Relaxed structures from a DFT study of the gas-phase insertion SnCl2 + SiCl2 → Sn(SiCl3)Cl

They can include metastable forms and fragments. Learned potentials proposed many of the starting structures.

The reactants' complex (4 Cl, 1 Si and 1 Sn atoms, singlet), relaxed in ωB97X-D3(BJ):
6
pbc="F F F"
Sn -0.482 1.453 0.14
Cl 1.313 2.712 -0.719
Cl -0.188 -0.417 -1.66
Cl -1.838 -1.563 0.889
Si 0.083 -1.917 0.062
Cl 1.113 -0.267 1.288
